Computed values

gas-phase reaction Si(CH3)3(OCH3) + Si(OH)(OSiH3)3 → Si(CH3)3(OSi(OSiH3)3) + CH3OH, second reactant: a molecular model of a lone silanol; surface modeled: silica by PW6B95-D3(BJ)//ωB97X-D3(BJ) (remark: not checked against measurements) -> singlet TS enthalpy relative to isolated reactants (T = 298 K) 85.7 kJ/mol
gas-phase reaction Al(NEt2)3 → AlH(NEt2)2 + EtN=CHMe by r2SCAN-D4//PBE0-D3(BJ) (remark: not checked against measurements; the saddle lies below the separated products) -> one-step enthalpy of the transition state relative to the reactants at 298 K 137.9 kJ/mol
gas-phase protolysis RuCp2 + CH3OH → Ru(CH3O)Cp + CpH by PBE0-D3(BJ)//ωB97X-D3(BJ) (remark: the same calculation in ωB97M-V missed its lab check on activation energies; the saddle lies below the separated products) -> singlet TS enthalpy relative to isolated reactants (T = 298 K) 188.9 kJ/mol
homogeneous gas reaction in which Co(CO)3 oxidatively adds HCl to afford CoHCl(CO)3 by PW6B95-D3(BJ)//ωB97X-D3(BJ) (remark: the same calculation in ωB97M-V missed its lab check on activation energies) -> 298 K activation enthalpy for the doublet channel measured from the separated-reactant asymptote -4.7 kJ/mol
AlH(CH3)2 + SiH2Cl2 → Al(CH3)2Cl + SiH3Cl (gas-phase ligand exchange) by ωB97M-V//ωB97X-D3(BJ) (remark: not checked against measurements) -> singlet TS enthalpy relative to isolated reactants (T = 298 K) -6.7 kJ/mol
gas-phase reaction Ga(OMe)3 + H2O → Ga(OH)(OMe)2 + MeOH by CCSD(T)//PBE0-D3(BJ) (remark: not checked against measurements; the saddle lies below the separated products; the reactants first form a complex; the barrier from the reactants' complex may be much higher) -> one-step enthalpic barrier at 298 K, measured from the isolated reactants -33.8 kJ/mol
gas-phase reaction Ir(C5Me5)(chd) + H2 → IrH(chd) + C5Me5H, chd: 1,3-cyclohexadiene by ωB97M(2)//PBE0-D3(BJ) (remark: not checked against measurements; the saddle lies below the separated products; oxidative addition wasn't searched) -> one-step enthalpic barrier at 298 K, measured from the isolated reactants 160.7 kJ/mol
the gas-phase reaction TiCp(NMe2)3 + HF → TiF(NMe2)3 + CpH by CCSD(T)//PBE0-D3(BJ) (remark: not checked against measurements; the barrier from the reactants' complex may be much higher) -> one-step enthalpic barrier at 298 K, measured from the isolated reactants 55.3 kJ/mol